First-principles data

Task: estimate the r²SCAN result for LaIrZn [Pnma].
Answer: mean net atomic charge of La from Bader analysis 1.43 e, mean net atomic charge of Ir from Bader analysis -1.54 e and mean net atomic charge of Zn from Bader analysis 0.11 e

Q: What does r²SCAN give for VWMo₁₄ [Cmmm]?
A: The mean net atomic charge of V from Bader analysis is 0.79 e, the mean net atomic charge of W from Bader analysis is -0.24 e and the mean net atomic charge of Mo from Bader analysis is -0.04 e.

Task: estimate the r2SCAN+rVV10 result for NaTl₂GaBr₄ [P2/m].
Answer: mean net atomic charge of Na from Bader analysis 0.88 e, mean net atomic charge of Tl from Bader analysis 0.66 e, mean net atomic charge of Ga from Bader analysis 0.66 e and mean net atomic charge of Br from Bader analysis -0.72 e

Q: What does r²SCAN give for CaY₃Ir [P2₁/m]?
A: The mean net atomic charge of Ca from Bader analysis is 1.05 e, the mean net atomic charge of Y from Bader analysis is 0.69 e and the mean net atomic charge of Ir from Bader analysis is -3.10 e.